First-principles data

- α-quartz silicon(IV) oxide (space group P3221), H in an interstitial position neighboring P substituting for Si, charge state 0: r²SCAN (remark: such values missed their lab check) initial-state O 1s BE shift vs. pristine bulk (one atom, 4.2 Å from defect center) -0.17 eV, initial-state O 1s BE shift vs. pristine bulk (one atom, 4.9 Å from defect center) -0.17 eV
- baddeleyite-type hafnium(IV) oxide, W in an interstitial position, charge state +2: r²SCAN (remark: such values missed their lab check) initial-state O 1s BE shift vs. pristine bulk (one atom, 3.2 Å from defect center) 0.29 eV, initial-state O 1s BE shift vs. pristine bulk (one atom, 4.1 Å from defect center) 0.64 eV